Calculations on a (110)-oriented chromium disulfide surface (I-42d) (film thickness 9.0 Å) with PBE yield an average DOS within approximately ±0.2 eV of the Fermi level of 0.362 states/eV per atom, a spin polarisation in the vicinity of the Fermi level of 96.90 % and a highest spin magnetic moment among all atomic sites of 2.789 Bohr magnetons.